a 4-atom Ta cluster on bare α-Al2O3(0001), lowest form found, unreacted with the surface by r2SCAN+rVV10 (remark: this method missed its lab check; the flat form isn't level) => binding energy per atom relative to isolated adatoms (positive = bound) 1.91 eV, reaction energy for cluster(N) → cluster(N−1) + isolated adatom, all adsorbed 2.91 eV, energy per atom relative to the bulk metal 2.59 eV, binding energy per atom relative to free atoms (positive = bound) 5.71 eV, dissociation energy into adsorbed 2-atom and 2-atom clusters 4.07 eV
Bi2/Ru(0001), most stable structure located, not reacted with the substrate by RPBE (remark: the same calculation in r2SCAN+rVV10 missed its lab check) => binding energy per atom relative to isolated adatoms (positive = bound) 0.04 eV, reaction energy for cluster(N) → cluster(N−1) + isolated adatom, all adsorbed 0.08 eV, binding energy per atom relative to free atoms (positive = bound) 3.64 eV
a 3-atom Co cluster on Si(111), with one H on each top Si atom, lowest form found, including any reaction with the surface by PBEsol (remark: the same calculation in r2SCAN+rVV10 missed its lab check; an atom lies within the surface; includes the cost of raising sunken adatoms to the surface; it reacts with the surface, and a lower structure may well be missing) => binding energy per atom relative to isolated adatoms (positive = bound) 0.38 eV
Mn_6 on NH-terminated TiN(111), NH filling every site of the next N layer, most stable structure located, not reacted with the substrate by PBEsol (remark: the same calculation in r2SCAN+rVV10 missed its lab check; a larger cell may hold a lower, longer shape; rests on an intact structure that is metastable against reacting with the surface; an idealized termination) => binding energy per atom relative to isolated adatoms (positive = bound) 0.07 eV, binding energy per atom relative to free atoms (positive = bound) 2.98 eV, dissociation energy into adsorbed 3-atom and 3-atom clusters -2.25 eV
Al_5 cluster on the clean Ta-terminated θ-TaN(0001) surface, most stable structure located, not reacted with the substrate by r2SCAN+rVV10 (remark: this method missed its lab check; a larger cell may hold a lower, longer shape; the program warned about an electronic state; the slab's magnetism may be an artefact) => binding energy per atom relative to isolated adatoms (positive = bound) 0.45 eV, reaction energy for cluster(N) → cluster(N−1) + isolated adatom, all adsorbed 0.97 eV, energy per atom relative to the bulk metal -0.89 eV, binding energy per atom relative to free atoms (positive = bound) 4.63 eV, dissociation energy into adsorbed 3-atom and 2-atom clusters 1.18 eV
a 3-atom Co cluster on α-cristobalite SiO2(101) with 4.9 Si-CH3 per nm², lowest form found, unreacted with the surface by rev-vdW-DF2 (remark: the same calculation in r2SCAN+rVV10 missed its lab check; an atom lies within the surface; rests on an intact structure that is metastable against reacting with the surface; a cluster reacted with the surface in this method; the flat form isn't level) => binding energy per atom relative to isolated adatoms (positive = bound) 1.66 eV, reaction energy for cluster(N) → cluster(N−1) + isolated adatom, all adsorbed 2.27 eV, energy per atom relative to the bulk metal 3.17 eV, binding energy per atom relative to free atoms (positive = bound) 2.00 eV
a 3-atom Mo cluster on a free monolayer of MoS2, with one top S in 16 missing, lowest form found, unreacted with the surface by rev-vdW-DF2 (remark: the same calculation in r2SCAN+rVV10 missed its lab check; each separated part has a vacancy of its own; rests on an intact structure that is metastable against reacting with the surface; the flat form isn't level) => binding energy per atom relative to isolated adatoms (positive = bound) 0.08 eV, reaction energy for cluster(N) → cluster(N−1) + isolated adatom, all adsorbed -0.17 eV